First-principles data

| compound | space group | system | theory | remark | substitution energy [eV] |
|---|---|---|---|---|---|
| Tl3BS3 | P21/m, monoclinic | Al at the B position, substituted fraction x = 1/4 | r²SCAN | doubtful: it includes the strain energy of another functional's geometry | -0.9 |